## Ir2PtNiSi4 in Pm, -2.4% biaxial strain in the (100) plane, other dimensions held
PBE results
average nearest-neighbor distance ⟨d_NN⟩: 2.363 Å
minimum first-shell coordination distance d_min of Ir: 2.355 Å
longest Ir–X distance (X = first-shell neighbor): 2.896 Å

## IrNiGeSi in Pmn2₁, +4.5% shear, axes [010] and [001]
PBEsol results
average nearest-neighbor distance ⟨d_NN⟩: 2.378 Å
minimum first-shell coordination distance d_min of Ge: 2.370 Å
longest Ge–X distance (X = first-shell neighbor): 2.829 Å

## intermetallic NiAg in R3̄m, (112̄0) in-plane biaxial strain of +3%, no out-of-plane cell relaxation
PBE results
average nearest-neighbor distance ⟨d_NN⟩: 2.741 Å
minimum first-shell coordination distance d_min of Ag: 2.741 Å
longest Ag–X distance (X = first-shell neighbor): 2.802 Å

## BiSbTa₂O₄S₄, sheet
PBEsol results
average nearest-neighbor distance ⟨d_NN⟩: 2.185 Å
geometric thickness (center to center of the outermost atoms): 2.646 Å
a-axis lattice constant: 6.786 Å
b-axis lattice constant: 13.06 Å
average of the 3 shortest interatomic distances from the Sb site: 2.492 Å

## ordered Hf₀.₅Zr₀.₂₅Ti₀.₂₅O₂ in C222, (001) in-plane biaxial strain of +4.5%, no out-of-plane cell relaxation
PBEsol results
average nearest-neighbor distance ⟨d_NN⟩: 2.058 Å
minimum first-shell coordination distance d_min of Ti: 2.009 Å
longest Ti–X distance (X = first-shell neighbor): 2.107 Å

## molybdenum telluride (MoTe₂), sheet
PBE results
average nearest-neighbor distance ⟨d_NN⟩: 2.743 Å
geometric thickness (center to center of the outermost atoms): 3.624 Å
a-axis lattice constant: 3.566 Å
average of the 3 shortest interatomic distances from the Te site: 2.743 Å

## intermetallic AgCu₂In in Cmmm, at the lattice parameters of AgCu₂Al
PBE results
average nearest-neighbor distance ⟨d_NN⟩: 2.652 Å
average of the 12 shortest interatomic distances from the In site: 2.745 Å

## ordered PbS₀.₂₅Se₀.₅Te₀.₂₅ in P3m1, at the lattice parameters of Hg₄SSe₂Te
PBEsol results
average nearest-neighbor distance ⟨d_NN⟩: 2.752 Å
average of the 4 shortest interatomic distances from the Pb site: 2.790 Å

## β-SnF2 in P212121, +2% uniaxial strain along [100], other dimensions held
rev-vdW-DF2 results
average nearest-neighbor distance ⟨d_NN⟩: 2.145 Å
minimum first-shell coordination distance d_min of Sn: 2.140 Å
longest Sn–X distance (X = first-shell neighbor): 2.375 Å

## tantalum tin sulfide (TaSnS₄), sheet
PBEsol results
average nearest-neighbor distance ⟨d_NN⟩: 2.480 Å
geometric thickness (center to center of the outermost atoms): 2.881 Å
a-axis lattice constant: 3.485 Å
b-axis lattice constant: 6.449 Å
average of the 6 shortest interatomic distances from the Ta site: 2.466 Å

## ScTaCl8 in P2, +2% biaxial strain in the (001) plane, other dimensions held
PBE+D3(BJ) results
average nearest-neighbor distance ⟨d_NN⟩: 2.343 Å
minimum first-shell coordination distance d_min of Cl: 2.263 Å
longest Cl–X distance (X = first-shell neighbor): 2.561 Å

## yttrium scandium gallium nitride (YSc₃Ga₃N₇) in R3m, at the lattice parameters of YSc₃In₃N₇
PBEsol results
average nearest-neighbor distance ⟨d_NN⟩: 2.281 Å
average of the 6 shortest interatomic distances from the Ga site: 2.266 Å

## SrZrO3 in Cmcm, -2.25% biaxial strain in the (001) plane, other dimensions held
PBEsol results
average nearest-neighbor distance ⟨d_NN⟩: 2.152 Å
minimum first-shell coordination distance d_min of Sr: 2.428 Å
longest Sr–X distance (X = first-shell neighbor): 3.015 Å

## HfZrTi2O8 in I-4, on the lattice of HfZrGe2O8
PBE results
average nearest-neighbor distance ⟨d_NN⟩: 1.891 Å
average of the 4 shortest interatomic distances from the Ti site: 1.846 Å

## NbW2Mo in Imm2, +1.8% shear strain between [001] and [100]
PBE results
average nearest-neighbor distance ⟨d_NN⟩: 2.736 Å
minimum first-shell coordination distance d_min of W: 2.728 Å
longest W–X distance (X = first-shell neighbor): 2.820 Å

## ordered W₀.₇₅Mo₀.₂₅Se₂ in P6̄m2, at the lattice parameters of W₃MoS₈
r2SCAN+rVV10 results
average nearest-neighbor distance ⟨d_NN⟩: 2.496 Å
average of the 3 shortest interatomic distances from the Se site: 2.496 Å

## WC-type NbN in P6̄m2, at the lattice parameters of WN
PBE results
average nearest-neighbor distance ⟨d_NN⟩: 2.202 Å
average of the 6 shortest interatomic distances from the Nb site: 2.202 Å

## Zn₄P₂S in P4/mmm, at the lattice parameters of Zn₄As₂S
PBE results
average nearest-neighbor distance ⟨d_NN⟩: 2.574 Å
average of the 6 shortest interatomic distances from the P site: 2.590 Å

## δ-WN in P6̄m2, (0001) in-plane biaxial strain of -2.25%, no out-of-plane cell relaxation
PBEsol results
average nearest-neighbor distance ⟨d_NN⟩: 2.157 Å
minimum first-shell coordination distance d_min of W: 2.157 Å
longest W–X distance (X = first-shell neighbor): 2.157 Å

## gold scandium selenide (AuScSe₂) in P3m1, (112̄0) in-plane biaxial strain of +2.4%, no out-of-plane cell relaxation
PBEsol results
average nearest-neighbor distance ⟨d_NN⟩: 2.587 Å
minimum first-shell coordination distance d_min of Se: 2.538 Å
longest Se–X distance (X = first-shell neighbor): 2.676 Å

## silver sodium sulfide (AgNaS) in Pnma, at the lattice parameters of AgCuS
PBEsol results
average nearest-neighbor distance ⟨d_NN⟩: 2.521 Å
average of the 3 shortest interatomic distances from the Na site: 2.781 Å

## CaS in Fm-3m, on the lattice of CaSe
PBE results
average nearest-neighbor distance ⟨d_NN⟩: 2.982 Å
average of the 6 shortest interatomic distances from the S site: 2.982 Å

## GeZrTiO₆ in P3m1, at the lattice parameters of HfZrTiO₆
PBE results
average nearest-neighbor distance ⟨d_NN⟩: 2.053 Å
average of the 8 shortest interatomic distances from the Ge site: 2.120 Å

## NiAg2Al5 in Pmm2, +2.4% biaxial strain in the (001) plane, other dimensions held
PBEsol results
average nearest-neighbor distance ⟨d_NN⟩: 2.590 Å
minimum first-shell coordination distance d_min of Ag: 2.502 Å
longest Ag–X distance (X = first-shell neighbor): 3.060 Å